At the vdW-DF-C09 level, CdTa2Mo [P4/mmm] (remark: doubtful) shows a density of states within about 0.2 eV of the Fermi energy of 0.374 states/eV per atom and an average Fermi velocity of 3.339 10⁵ m/s.